| formula | space group | method | result |
|---|---|---|---|
| Ca$_{6}$NAsBi$_{2}$ | Fm$\bar{3}$m, no. 225 | DFT-PBEsol | energy of formation -1.03 eV per atom |
| Hf$_{3}$NbAl$_{12}$ | Im$\bar{3}$m, no. 229 | DFT-r2SCAN | density 6.011 g/cm³; mean distance to the nearest neighbour 2.847 Å; lattice constant a 8.072 Å; mean distance from the Hf site to its 12 nearest neighbours 2.857 Å |